Computed values

According to r²SCAN, Cu segregant at the N-terminated Ir(111)/WC-type TaN(0001) coincidence interface (most stable site, one solute atom per 1.02 nm², matched at 16:13 surface cells, rotated by 13.9°, TaN strained by 2.7% and 2.7%) (remark: an idealized interface, with no sites tried inside the TaN) has a nearest N neighbour distance from the Cu solute of 2.28 Å, a nearest Ir neighbour distance from the Cu solute of 2.52 Å, a q<sub>Bader</sub> of the Cu solute of 0.50 e and an atomic volume of the Cu solute (Voronoi) of 14.1 Å³.